[r2SCAN+U] Mn2BaF6 in P-31m, no. 162, (10-10) facet, outermost layer a half-occupied layer of BaF2, subsurface Mn, from the bulk band edges: ionization potential = 5.6 eV
[r2SCAN+rVV10] AgMgInSe3 in Cm, (010) surface, ending in AgMgInSe3 over AgMgInSe3, from the bulk band edges: ionization potential = 5.5 eV
[r2SCAN+rVV10] BiRbSiS4 in P21/c, no. 14, (001) facet, outermost layer Rb, subsurface S, from the bulk band edges: ionization potential = 4.2 eV
[r2SCAN+rVV10] Bi3SbS6 in P21/m, no. 11, (10-2) facet, outermost layer S, subsurface SbS, from the bulk band edges: ionization potential = 5.8 eV
[r²SCAN] HfCuTlS3 in Cmcm, no. 63, (010) facet, outermost layer Tl, subsurface 2 S, from the bulk band edges: ionization potential = 4.1 eV
[r2SCAN+U] FeP3O11 in C2/c, (10-1) surface, ending in O over O, from the bulk band edges: ionization potential = 9.6 eV
[r²SCAN] SnCoCu2S4 in I-42m, no. 121, (001) facet, outermost layer a half-occupied layer of Cu, subsurface 2 S, from the bulk band edges: ionization potential = 5.1 eV
[HSE] SrMnSe2O6 in P21/c, no. 14, (001) facet, outermost layer MnSeO, subsurface a half-occupied layer of O, a half-occupied layer of O and O, from the bulk band edges: ionization potential = 5.9 eV